SiO2 on Si(001) (model 3), Si atom (bonded to 1 S at 2.15 Å and 3 Si at 2.30 to 2.36 Å; bonded to the added S; 0.9 Å into the Si from the interface) at a Si dangling bond (backed by three Si, a centre of the Pb family) with added SH (charge 0; 0.3 Å into the amorphous SiO2 from the interface) in a stack; PBEsol ΔSCF on HSE06 geometries (remark: atoms' shifts narrowly missed their lab check; one small model of the interface; the frozen core made Si's shifts 12% too large in test molecules); Si 2p BE shift vs. the same atom without the defect: 0.31 eV; Si 2p chemical shift due to initial-state effects, relative to the same atom in the defect-free system: 0.38 eV; final-state component of the Si 2p CLS vs. the same atom in the defect-free cell: -0.07 eV
4H-SiC in P63mc, F on C's site next to Si on C's site, 4H polytype, charge +3, on the C site with 4 Si at 1.89 Å, atom: Si with 4 Si at 2.13 to 2.20 Å, part of the defect; HSE06 ΔSCF on r2SCAN geometries (remark: such values missed their lab check; the frozen core may make Si's shifts 10 to 20% too large); Si 2p XPS chemical shift vs. the mean of all silicon sites in the defect-free crystal: -1.63 eV
4H-SiC with a nitrided SiO$_2$ dielectric on its polar faces, Si atom (bonded to 4 O at 1.59 to 1.66 Å; 2.4 Å from the defect's centre; 3.1 Å into the amorphous SiO2 from the interface at the C face (000-1) of 4H-SiC) at an O vacancy (charge +1; spin moment 1 μB; 5.4 Å into the amorphous SiO2 from the interface at the C face (000-1) of 4H-SiC) in a stack; HSE06 ΔSCF (remark: atoms' shifts narrowly missed their lab check; one small model of the interface; the mean of any spin-split line; the carrier is trapped on other atoms nearby; the frozen core made Si's shifts 12% too large in test molecules; includes this model's interface dipole); Si 2p XPS chemical shift from the mean binding energy in the defect-free 4H-SiC interior: 2.66 eV